Relaxed structures from a DFT study of these cases:
- N on O's site with added F near the interface of amorphous Al2O3 on amorphous InGaZnO4
- N on O's site near the interface of amorphous Al2O3 on amorphous InGaZnO4

They can include metastable forms and reference structures, such as a clean host or a free molecule. Learned potentials proposed many of the starting structures, and made any amorphous part.

A periodic cell (Al52FGa20In20NO157Zn20, charge +1, net moment 1 μB), relaxed in r2SCAN:
271
Lattice="11 0 0 0 11 0 0 0 25.6374" pbc="T T T"
O 7.578 9.484 0.234
O 0.29 9.917 0.242
Ga 8.302 3.756 0.32
In 2.571 3.955 0.499
Zn 6.969 0.261 0.721
Zn 3.562 0.552 0.711
O 5.706 7.176 0.67
Ga 5.689 5.291 1.09
O 8.958 5.34 1.096
In 3.576 7.511 1.103
In 9.417 9.101 1.062
O 5.843 3.238 1.183
In 10.942 6.15 1.186
O 1.391 7.722 1.156
O 3.835 5.385 1.331
O 9.095 2.675 1.612
O 3.338 9.819 1.612
O 0.406 0.972 1.749
O 3.08 2.219 1.659
Zn -0.001 2.899 1.656
Zn 1.461 9.651 1.86
O 0.925 4.491 2.188
O 5.813 0.308 2.37
O 8.769 10.631 2.443
O 9.623 7.558 2.546
Ga 5.781 2.141 2.591
O 6.382 5.552 2.884
Zn 8.435 5.829 2.952
Ga 10.344 0.318 3.086
O 4.278 7.699 3.106
Ga 2.819 2.054 3.454
Zn 8.843 2.895 3.507
O 0.374 9.743 3.504
In 4.248 9.894 3.51
O 1.02 6.739 3.733
O 7.146 2.126 3.837
O 4.575 2.718 3.902
Zn 4.959 4.721 3.99
Ga 1.314 4.896 3.983
Ga 10.7 8.003 3.991
In 7.342 10.939 4.123
O 2.885 0.389 4.173
O 9.356 4.571 4.252
Zn 2.845 7.141 4.288
In 6.023 7.333 4.287
O 1.593 3.032 4.363
O 10.083 1.487 4.478
O 6.006 9.391 4.46
O 3.179 5.211 4.583
O 7.913 6.914 5.007
Zn 1.575 10.219 5.044
O 2.935 8.862 5.127
Ga 5.674 2.443 5.514
O 8.742 10.078 5.451
O 6.157 4.253 5.564
Zn 0.087 2.993 5.655
O 10.611 8.166 5.796
O 6.497 0.883 5.912
O 0.827 4.95 5.918
In 8.276 5.004 5.951
O 5.026 6.831 6.114
In 2.764 4.121 6.422
In 9.722 0.577 6.462
O 4.091 2.393 6.587
In 8.604 8.28 6.605
Zn 0.259 6.579 6.739
O 0.778 10.786 6.729
In 3.897 8.342 6.92
O 9.674 2.67 7.001
Zn 2.67 0.989 7.068
O 1.445 2.576 7.161
O 4.061 10.458 7.28
Zn 5.651 5.444 7.372
O 9.37 6.322 7.363
O 1.725 7.718 7.59
O 6.897 8.834 7.726
In 6.29 10.865 7.675
O 7.412 4.475 7.802
Ga 0.763 9.312 7.877
O 8.389 0.442 8.104
O 4.006 4.567 8.064
In 8.065 2.563 8.5
Ga 4.363 2.738 8.543
O 6.037 1.909 8.595
O 10.077 9.036 8.61
In 0.233 3.061 8.797
Zn 8.535 5.553 9.007
O 4.135 8.368 9.037
O 3.199 1.265 9.1
Ga 3.739 10.299 9.162
O 5.959 6.197 9.267
O 1.88 9.82 9.34
Zn 2.281 7.599 9.534
O 9.429 3.848 9.604
O 10.817 1.198 9.661
In 6.298 8.265 9.679
O 5.454 10.495 9.836
O 1.723 3.885 9.988
In 9.269 10.867 9.984
Zn 1.52 0.541 10.148
Ga 10.052 7.936 10.177
Ga 4.739 5.281 10.303
O 0.56 6.915 10.326
O 8.457 6.986 10.278
O 4.568 3.41 10.374
Zn 6.069 1.306 10.526
F 7.73 9.595 10.504
O 8.011 1.569 10.556
O 3.24 6.402 10.74
Ga 2.904 2.971 11.164
O 10.185 9.42 11.333
In 1.263 5.346 11.546
In 9.216 2.866 11.608
O 2.141 1.398 11.729
Zn 7.581 6.272 11.942
O 3.315 9.288 11.896
O 5.496 5.882 11.981
Ga 4.193 7.522 11.959
O 5.827 8.46 11.981
O 5.186 1.196 12.219
O 10.963 3.727 12.153
Zn 5.014 10.303 12.271
O 8.118 4.494 12.418
O 2.872 4.229 12.499
O 10.081 1.219 12.865
Ga 0.93 1.317 13.101
Ga 9.841 8.94 13.063
O 8.319 7.78 13.161
Ga 2.189 9.207 13.324
Zn 4.206 5.172 13.462
O 3.418 7.091 13.542
O 0.589 8.239 13.481
Ga 5.833 2.046 13.662
O 0.677 5.582 13.659
Ga 6.704 8.453 13.738
N 5.734 3.947 13.86
Al 0.062 3.986 13.899
O 7.67 2.278 13.96
O 6.264 10.201 14.046
O 1.477 10.8 13.981
Al 7.907 4.09 14.107
O 1.073 2.634 14.351
O 9.513 9.928 14.563
Al 0.69 6.939 14.689
In 9.276 1.061 14.831
O 9.556 3.855 14.851
O 7.542 5.581 15.05
O 3.072 9.171 15.031
O 5.784 7.599 15.22
Al 3.682 7.486 15.348
O 5.291 1.45 15.369
O 4.179 5.674 15.465
O 10.238 7.207 15.63
Al 6.187 10.933 15.647
Al 1.974 10.419 15.709
Al 5.901 5.705 15.829
O 2.018 6.741 15.782
O 3.095 3.4 15.885
Al 9.859 8.962 16.013
Al 1.425 2.517 16.123
Al 8.682 6.484 16.115
O 7.828 0.276 16.236
Al 2.5 5.038 16.184
O 2.282 0.998 16.327
O 10.57 1.865 16.427
Al 4.606 2.734 16.45
O 0.732 4.259 16.415
O 8.232 8.247 16.38
O 0.472 9.652 16.404
Al 9.9 3.564 16.703
O 5.834 4.051 16.686
O 5.539 9.754 16.782
Al 6.549 8.235 16.931
O 8.129 2.757 17.238
O 8.957 5.107 17.221
O 3.993 7.677 17.302
O 6.696 6.39 17.362
Al 7.328 4.256 17.625
O 2.741 10.131 17.667
Al 7.926 1.111 17.797
O 2.621 5.214 17.942
Al 4.227 9.316 17.876
O 4.325 1.923 17.964
O 1.558 2.524 18.129
Al 0.985 9.559 18.119
Al 2.652 1.033 18.179
Al 2.785 6.889 18.369
Al 1.155 4.295 18.546
O 10.312 3.465 18.556
O 1.395 7.922 18.582
O 10.215 9.069 18.626
O 6.508 0.509 18.672
Al 10.916 1.768 18.737
O 6.767 8.497 18.716
O 9.357 0.776 18.773
O 0.902 0.176 18.878
O 0.116 5.726 18.898
Al 7.214 6.775 19.149
O 7.472 4.705 19.331
Al 9.462 5.005 19.25
Al 10.706 7.414 19.277
O 8.953 6.805 19.357
Al 5.141 1.487 19.503
O 4.574 9.333 19.655
Al 9.497 10.277 19.7
Al 6.405 9.951 19.821
O 3.367 0.852 19.906
O 3.482 6.761 19.987
O 1.85 4.247 20.331
O 5.965 6.372 20.349
O 0.45 1.88 20.517
O 6.004 2.781 20.475
O 8.009 10.166 20.55
Al 0.993 0.167 20.77
Al 6.159 4.605 20.794
Al 4.869 7.747 20.784
O 5.589 0.33 20.909
O 2.088 9.734 20.872
O 9.773 4.681 20.98
Al 2.957 5.448 21.031
O 0.138 7.433 21.017
Al 3.783 10.448 20.987
O 10.464 10.335 21.128
Al 1.318 3.005 21.482
O 6.227 8.756 21.481
O 4.378 4.553 21.625
Al 6.605 1.641 21.847
Al 1.703 8.175 21.811
Al 0.068 5.73 21.855
O 3.638 8.258 22.043
O 1.842 6.28 22.144
Al 7.602 9.605 22.177
O 8.268 2.324 22.27
O 7.186 4.846 22.31
Al 8.852 4.164 22.412
O 2.705 2.442 22.499
O 1.026 0.425 22.581
O 0.486 3.993 22.66
O 3.887 10.929 22.792
Al 4.15 3.364 22.925
Al 10.62 10.225 22.918
O 6.998 0.093 23.045
O 9.072 9.065 23.026
O 5.617 2.394 23.144
O 9.8 5.934 23.117
Al 2.49 0.854 23.338
O 0.773 8.823 23.294
O 5.028 6.424 23.594
Al 6.583 5.753 23.721
Al 4.163 7.901 23.668
Al 9.285 7.45 23.797
Al 5.362 10.824 23.787
Al 8.707 1.708 23.895
O 10.007 0.528 24.21
O 9.322 3.536 24.206
O 7.583 7.157 24.213
Al 0.104 3.947 24.349
O 5.372 9.114 24.279
O 4.059 3.479 24.691
O 2.836 8.033 24.787
O 2.165 0.551 24.999
Al 5.718 2.649 25.036
Al 1.054 8.384 25.04
O 6.697 4.598 25.1
O 7.51 1.957 25.202
O 0.994 5.169 25.225
Al 6.572 8.216 25.231
O 5.207 0.816 25.261
O 10.271 7.664 25.258
O 0.594 2.589 25.357
Al 0.455 0.754 25.52

A periodic cell (Al52FGa20In20NO157Zn20), relaxed in r2SCAN:
271
Lattice="11 0 0 0 11 0 0 0 25.6374" pbc="T T T"
O 7.578 9.48 0.238
Ga 8.289 3.768 0.333
O 0.28 9.921 0.265
In 2.571 3.953 0.491
Zn 6.922 0.249 0.656
Zn 3.554 0.529 0.686
O 5.698 7.188 0.656
Ga 5.693 5.306 1.095
O 8.954 5.344 1.12
In 3.574 7.51 1.095
O 1.385 7.716 1.138
In 9.414 9.083 1.077
O 5.856 3.23 1.181
In 10.938 6.148 1.171
O 3.837 5.387 1.314
O 3.085 2.203 1.626
O 9.096 2.672 1.605
O 3.354 9.787 1.585
Zn 10.996 2.9 1.655
O 0.418 0.979 1.759
Zn 1.478 9.63 1.86
O 0.932 4.489 2.178
O 5.807 0.263 2.321
O 8.835 10.574 2.501
Ga 5.817 2.093 2.566
O 9.662 7.538 2.563
O 6.403 5.554 2.879
Zn 8.461 5.811 2.999
Ga 10.404 0.296 3.116
O 4.314 7.689 3.111
Ga 2.853 2.018 3.423
Zn 8.852 2.869 3.51
O 0.433 9.722 3.525
In 4.316 9.872 3.469
O 1.087 6.738 3.724
O 7.195 2.025 3.782
O 4.609 2.665 3.875
Zn 5.026 4.67 4.005
Ga 1.377 4.888 3.956
Ga 10.75 7.98 4.003
O 2.919 0.337 4.106
In 7.418 10.887 4.143
O 1.65 3.014 4.342
O 9.352 4.523 4.294
Zn 2.894 7.138 4.316
In 6.043 7.297 4.338
O 10.118 1.45 4.513
O 6.057 9.362 4.457
O 3.24 5.2 4.561
O 7.947 6.886 5.029
Zn 1.655 10.182 5.048
O 3.032 8.844 5.18
Ga 5.687 2.381 5.503
O 6.218 4.155 5.52
Zn 0.067 2.997 5.614
O 8.768 10.043 5.552
O 10.679 8.128 5.805
O 6.545 0.842 5.891
O 0.859 4.908 5.864
In 8.231 4.962 5.989
O 5.138 6.789 6.222
In 2.787 4.026 6.346
In 9.797 0.536 6.532
O 4.094 2.279 6.551
Zn 0.296 6.513 6.727
In 8.68 8.224 6.674
O 0.875 10.723 6.75
O 9.67 2.634 7.014
In 3.975 8.303 6.973
Zn 2.664 0.931 7.127
O 1.43 2.524 7.11
O 9.413 6.258 7.365
O 4.19 10.405 7.388
Zn 5.649 5.446 7.605
O 1.811 7.618 7.606
In 6.361 10.809 7.639
O 6.955 8.788 7.848
O 7.393 4.462 7.868
Ga 0.857 9.221 7.881
O 3.993 4.484 7.975
O 8.405 0.403 8.142
In 8.056 2.546 8.519
Ga 4.379 2.698 8.498
O 6.033 1.803 8.585
O 10.16 8.963 8.584
In 0.242 3.002 8.759
Zn 8.615 5.515 9.046
O 3.197 1.252 9.102
O 4.212 8.299 9.092
O 1.946 9.757 9.344
Ga 3.79 10.242 9.254
Zn 2.428 7.375 9.515
O 10.813 1.109 9.556
O 9.48 3.801 9.625
O 6.029 6.06 9.582
In 6.327 8.171 9.792
O 1.714 3.813 9.971
In 9.23 10.867 10.047
Zn 1.487 0.454 10.114
Ga 10.194 7.928 10.178
O 5.336 10.472 10.214
O 4.586 3.332 10.344
O 8.585 7.01 10.266
O 0.684 6.872 10.374
Zn 6.032 1.356 10.569
O 7.987 1.595 10.566
F 7.692 9.598 10.617
Ga 4.904 5.123 10.695
O 3.421 6.307 10.876
Ga 2.913 2.85 11.106
O 10.24 9.44 11.312
In 9.242 2.855 11.638
In 1.218 5.208 11.56
O 2.114 1.3 11.69
Zn 7.9 6.359 11.997
O 5.85 8.018 11.979
O 3.325 9.33 11.998
Ga 4.058 7.592 12.05
O 5.075 1.427 12.245
O 0.044 3.564 12.266
Zn 4.922 10.497 12.279
O 2.839 4.117 12.438
O 8.425 4.614 12.421
O 5.786 5.274 12.411
O 10.037 1.121 12.797
Ga 0.879 1.332 13.044
Ga 9.852 9.072 13.073
O 8.351 7.914 13.159
Ga 2.135 9.243 13.382
O 0.549 8.268 13.495
Ga 5.782 2.41 13.576
O 0.608 5.589 13.64
O 3.353 7.046 13.606
N 5.771 4.392 13.675
Ga 6.654 8.431 13.671
O 7.633 2.361 13.798
Zn 3.798 4.993 13.756
O 6.139 10.184 13.904
Al 0.091 3.972 14.043
Al 7.915 4.16 14.027
O 1.448 10.836 13.996
O 1.04 2.538 14.377
O 9.511 10.029 14.587
Al 0.611 6.948 14.69
In 9.22 1.18 14.782
O 9.505 3.707 14.86
O 7.644 5.656 14.987
O 5.768 7.579 15.148
O 3.038 9.194 15.06
O 5.25 1.575 15.226
Al 3.606 7.498 15.4
Al 6.101 0.007 15.49
Al 5.885 5.644 15.52
O 4.101 5.742 15.622
O 10.185 7.264 15.652
Al 1.954 10.467 15.724
O 3.068 3.469 15.837
O 1.926 6.781 15.807
Al 9.835 9.023 16.016
O 7.72 0.399 16.128
Al 1.413 2.541 16.123
O 0.671 4.286 16.174
Al 2.417 5.085 16.235
Al 8.616 6.566 16.178
O 2.31 1.045 16.331
Al 4.587 2.78 16.394
O 8.187 8.352 16.369
O 0.461 9.695 16.41
O 10.572 1.876 16.53
O 5.865 4.056 16.505
Al 9.864 3.584 16.708
O 5.495 9.802 16.666
Al 6.484 8.245 16.846
O 8.97 5.137 17.202
O 8.102 2.814 17.26
O 6.753 6.389 17.261
O 3.96 7.726 17.319
Al 7.289 4.352 17.54
Al 7.865 1.147 17.738
O 2.733 10.177 17.671
Al 4.231 9.372 17.845
O 4.336 1.996 17.931
O 2.516 5.24 17.977
O 1.562 2.607 18.094
Al 0.976 9.591 18.119
Al 2.649 1.092 18.168
Al 2.755 6.923 18.387
O 10.324 3.518 18.544
O 6.468 0.515 18.634
Al 10.873 1.786 18.619
O 1.379 7.964 18.605
O 6.653 8.509 18.648
O 10.204 9.108 18.617
O 9.3 0.793 18.719
Al 1.125 4.318 18.703
O 0.882 0.225 18.844
O 0.092 5.766 18.924
Al 7.169 6.799 19.087
Al 9.427 5.061 19.21
O 7.422 4.756 19.274
O 8.908 6.859 19.297
Al 10.678 7.455 19.299
Al 5.141 1.529 19.478
O 4.534 9.378 19.643
Al 9.465 10.315 19.668
Al 6.365 9.97 19.789
O 3.368 0.91 19.876
O 3.457 6.768 19.997
O 5.942 6.407 20.323
O 1.845 4.262 20.398
O 0.43 1.932 20.451
O 6.007 2.814 20.46
O 7.976 10.148 20.501
Al 0.944 0.223 20.737
Al 6.157 4.642 20.771
Al 4.838 7.776 20.764
O 5.581 0.368 20.887
O 9.732 4.743 20.947
O 2.047 9.792 20.862
O 0.084 7.499 21.03
Al 3.747 10.492 20.955
Al 2.937 5.487 21.089
O 10.41 10.413 21.112
Al 1.269 3 21.507
O 6.19 8.783 21.462
O 4.375 4.578 21.63
Al 6.605 1.672 21.83
Al 0.038 5.798 21.82
Al 1.651 8.196 21.792
O 3.602 8.285 22.025
Al 7.582 9.618 22.141
O 1.81 6.301 22.18
O 8.27 2.352 22.271
O 7.18 4.869 22.298
Al 8.868 4.21 22.406
O 2.679 2.476 22.518
O 0.986 0.503 22.55
O 0.386 3.977 22.65
O 3.861 10.958 22.761
Al 4.144 3.38 22.916
Al 10.593 10.264 22.896
O 6.984 0.106 23.012
O 9.05 9.088 23.004
O 5.61 2.409 23.131
O 9.774 5.95 23.107
Al 2.462 0.871 23.324
O 0.76 8.887 23.293
O 5.019 6.455 23.581
Al 4.139 7.925 23.646
Al 6.569 5.768 23.711
Al 5.344 10.842 23.74
Al 9.269 7.474 23.777
Al 8.707 1.74 23.895
O 9.994 0.541 24.214
O 9.3 3.556 24.235
O 7.57 7.173 24.201
O 5.359 9.137 24.259
Al 0.085 3.943 24.352
O 4.061 3.494 24.684
O 2.824 8.052 24.778
O 2.145 0.532 24.98
Al 5.711 2.661 25.026
Al 1.044 8.407 25.027
O 6.687 4.615 25.099
O 5.186 0.824 25.224
O 7.494 1.953 25.192
O 0.988 5.161 25.218
O 10.26 7.676 25.241
Al 6.555 8.231 25.213
O 0.589 2.584 25.354
Al 0.445 0.751 25.528

A periodic cell (Al52FGa20In20NO157Zn20, charge +1, net moment 1 μB), relaxed in r2SCAN:
271
Lattice="11 0 0 0 11 0 0 0 25.6374" pbc="T T T"
O 7.56 9.472 0.243
O 0.271 9.912 0.249
Ga 8.286 3.752 0.306
In 2.57 3.964 0.471
Zn 6.916 0.249 0.637
Zn 3.538 0.537 0.673
O 5.694 7.19 0.666
Ga 5.694 5.306 1.075
O 8.947 5.331 1.1
In 10.926 6.143 1.149
In 3.571 7.508 1.093
O 1.38 7.709 1.146
In 9.403 9.08 1.059
O 5.844 3.236 1.162
O 3.837 5.384 1.329
O 3.097 2.215 1.619
O 9.098 2.666 1.593
Zn 0.003 2.913 1.628
O 3.346 9.806 1.596
O 0.423 0.985 1.736
Zn 1.467 9.631 1.835
O 0.922 4.511 2.182
O 5.832 0.274 2.343
Ga 5.8 2.112 2.546
O 8.824 10.579 2.488
O 9.662 7.542 2.564
O 6.41 5.571 2.868
Zn 8.461 5.815 2.963
Ga 10.394 0.311 3.077
O 4.311 7.706 3.116
Ga 2.864 2.041 3.412
Zn 8.85 2.894 3.483
O 0.429 9.742 3.514
In 4.307 9.893 3.468
O 7.169 2.085 3.786
O 1.086 6.756 3.784
O 4.615 2.704 3.872
Zn 5.019 4.704 3.973
Ga 1.386 4.907 3.958
Ga 10.745 8.005 3.999
In 7.397 10.907 4.103
O 2.95 0.385 4.151
O 1.659 3.039 4.317
O 9.363 4.54 4.28
Zn 2.896 7.17 4.331
In 6.047 7.324 4.317
O 10.11 1.46 4.485
O 6.03 9.395 4.503
O 3.25 5.229 4.582
O 7.949 6.921 5.016
Zn 1.648 10.223 5.019
O 3.037 8.891 5.18
Ga 5.766 2.43 5.454
O 6.223 4.227 5.524
O 8.731 10.038 5.523
Zn 0.11 2.975 5.572
O 10.689 8.175 5.814
O 6.639 0.905 5.898
O 0.884 4.895 5.9
In 8.244 5.003 5.959
O 5.171 6.844 6.232
In 2.835 4.052 6.36
In 9.789 0.518 6.464
O 4.194 2.326 6.561
In 8.669 8.233 6.642
Zn 0.33 6.538 6.683
O 0.862 10.755 6.723
O 1.526 2.468 7.044
O 9.75 2.601 7.016
In 4.007 8.367 6.952
Zn 2.779 0.945 7.075
O 9.434 6.296 7.333
O 4.218 10.485 7.402
Zn 5.696 5.463 7.557
O 1.849 7.668 7.57
In 6.425 10.831 7.604
Ga 0.87 9.248 7.813
O 7.442 4.47 7.861
O 6.991 8.82 7.878
O 4.048 4.516 8.004
O 8.468 0.418 8.142
In 8.105 2.555 8.51
Ga 4.481 2.72 8.477
O 6.104 1.785 8.605
O 10.21 9.047 8.62
In 0.28 2.893 8.652
Zn 8.683 5.536 9.004
O 4.264 8.371 9.076
O 3.281 1.32 9.217
O 2 9.786 9.297
Ga 3.847 10.341 9.276
Zn 2.496 7.574 9.499
O 9.578 3.821 9.571
O 6.097 6.09 9.615
O 10.836 1.163 9.743
O 1.761 3.691 9.85
In 6.33 8.213 9.817
In 9.251 10.871 10.046
Ga 10.289 7.998 10.176
Zn 1.441 0.32 10.25
O 4.684 3.337 10.331
O 0.809 6.984 10.327
O 8.759 6.984 10.272
O 5.396 10.475 10.263
Zn 6.118 1.367 10.6
O 8.065 1.636 10.588
Ga 4.912 5.131 10.624
F 7.769 9.553 10.655
O 3.462 6.34 10.856
Ga 2.99 2.712 10.977
In 1.4 5.217 11.218
O 10.317 9.467 11.377
In 9.377 2.971 11.549
O 2.108 1.275 11.74
Zn 8.216 6.365 11.999
O 5.881 7.964 12.004
O 3.328 9.358 11.987
Ga 4.085 7.626 12.054
O 5.136 1.442 12.266
O 2.818 4.063 12.271
O 10.88 4.262 12.262
O 8.144 4.537 12.339
Zn 4.928 10.515 12.316
O 5.439 5.221 12.578
O 10.104 1.385 12.847
Ga 9.925 8.999 13.124
Ga 0.953 1.25 13.156
O 8.394 7.878 13.187
Ga 2.179 9.089 13.424
Ga 5.776 2.412 13.643
O 3.219 7.219 13.594
O 0.554 8.089 13.553
N 5.523 4.413 13.665
Zn 3.284 5.117 13.726
Ga 6.676 8.396 13.695
O 6.155 10.157 13.912
O 7.609 2.474 13.991
Al 0.212 4.057 13.968
O 1.374 10.694 13.998
Al 8.111 4.181 14.051
O 1.098 2.614 14.334
O 1.26 5.403 14.324
O 9.524 10.009 14.583
In 9.198 1.141 14.799
O 9.671 3.955 14.829
O 7.545 5.601 14.944
Al 0.683 6.96 14.94
O 5.699 7.539 15.125
O 3.092 9.241 15.092
O 5.212 1.554 15.245
Al 5.769 5.573 15.447
O 3.979 5.739 15.484
Al 3.65 7.553 15.459
Al 6.082 10.983 15.507
O 10.133 7.214 15.7
Al 1.927 10.42 15.75
O 2.997 3.458 15.87
O 7.709 0.35 16.13
O 1.969 6.979 16.115
Al 9.77 9 16.064
Al 1.358 2.52 16.155
Al 2.317 5.102 16.204
Al 8.516 6.527 16.19
O 2.244 1.015 16.313
O 8.097 8.329 16.287
O 10.5 1.888 16.357
Al 4.508 2.762 16.417
O 0.432 9.637 16.409
O 5.766 4.062 16.513
O 0.653 4.234 16.559
Al 9.847 3.575 16.735
O 5.471 9.793 16.67
Al 6.408 8.205 16.867
O 8.043 2.789 17.197
O 8.91 5.097 17.186
O 6.749 6.37 17.245
O 4.075 7.721 17.336
Al 7.229 4.325 17.526
Al 7.842 1.131 17.735
O 2.692 10.144 17.668
O 4.279 1.943 17.934
Al 4.219 9.387 17.863
O 2.57 5.215 17.957
O 1.486 2.496 18.144
Al 0.93 9.551 18.13
Al 2.602 1.041 18.185
Al 2.729 6.921 18.298
Al 1.093 4.305 18.55
O 6.444 0.501 18.63
O 10.218 3.437 18.581
O 10.135 9.061 18.563
O 9.286 0.768 18.707
O 1.352 7.95 18.652
O 6.657 8.492 18.651
Al 10.847 1.769 18.785
O 0.828 0.164 18.888
O 0.044 5.726 18.876
Al 7.147 6.776 19.092
Al 9.39 5.013 19.217
O 7.377 4.72 19.261
O 8.879 6.816 19.297
Al 10.646 7.406 19.289
Al 5.104 1.498 19.483
O 4.525 9.37 19.641
Al 9.449 10.277 19.658
Al 6.354 9.95 19.795
O 3.334 0.864 19.888
O 3.437 6.777 19.939
O 1.808 4.237 20.315
O 5.919 6.386 20.318
O 0.398 1.874 20.534
O 5.969 2.789 20.452
O 7.963 10.146 20.504
Al 4.811 7.752 20.741
Al 0.935 0.16 20.776
Al 6.117 4.619 20.757
O 5.561 0.347 20.89
O 2.04 9.744 20.871
O 9.705 4.715 20.952
Al 2.906 5.466 20.99
O 0.039 7.462 21.021
Al 3.733 10.452 20.973
O 10.395 10.351 21.108
O 6.178 8.764 21.448
Al 1.277 3.015 21.473
O 4.337 4.566 21.593
Al 6.577 1.655 21.82
Al 0.021 5.766 21.811
Al 1.631 8.146 21.768
O 3.598 8.258 22.016
O 1.804 6.273 22.122
Al 7.564 9.601 22.14
O 8.242 2.334 22.256
O 7.147 4.851 22.285
Al 8.828 4.185 22.397
O 2.662 2.449 22.495
O 0.976 0.417 22.582
O 0.412 3.985 22.632
O 3.849 10.937 22.769
Al 4.117 3.376 22.893
Al 10.572 10.211 22.9
O 6.972 0.093 23.016
O 9.026 9.066 23.012
O 5.586 2.402 23.12
O 9.768 5.919 23.117
Al 2.448 0.854 23.319
O 0.731 8.818 23.285
O 5 6.431 23.606
Al 4.128 7.906 23.638
Al 6.555 5.757 23.697
Al 5.332 10.827 23.743
Al 9.262 7.449 23.772
Al 8.686 1.713 23.875
O 9.971 0.52 24.211
O 9.292 3.533 24.209
O 7.559 7.157 24.196
Al 0.075 3.948 24.324
O 5.349 9.121 24.254
O 4.045 3.493 24.665
O 2.819 8.047 24.782
O 2.137 0.539 24.981
Al 5.697 2.661 25.005
Al 1.036 8.386 25.019
O 6.683 4.606 25.086
O 5.181 0.817 25.227
O 7.483 1.951 25.182
O 0.982 5.158 25.207
O 10.245 7.661 25.246
Al 6.547 8.219 25.204
O 0.574 2.587 25.335
Al 0.428 0.75 25.501
